1. Sn2SiGe3 (Imm2), -1% biaxial strain in the (001) plane: GGA-PBEsol volume 25.7 Å^3/atom
2. LaAuCdCu (#216), under 2 GPa: GGA-PBEsol volume 20.6 Å^3/atom
3. HAuO2 (Pmn21), at 10 GPa: PET-OMat-S (machine-learned potential) volume 9.7 Å^3/atom
4. KLaHf2O6 (Pmm2): GGA-PBEsol volume 13.6 Å^3/atom
5. In4NPAs2 (#1), P1 ordering, 50% unlike pairs: AM05 volume 24.5 Å^3/atom
6. HgZnGa4S8 (#5), under 1.5 GPa: GGA-PBE volume 21.6 Å^3/atom
7. Cu2SSe (P3m1), -0.75% uniaxial strain along [0001]: MACE-MPA-0 (machine-learned potential) volume 18.6 Å^3/atom
8. PbZnTe2 (R-3m): SevenNet-0 (machine-learned potential) volume 29.4 Å^3/atom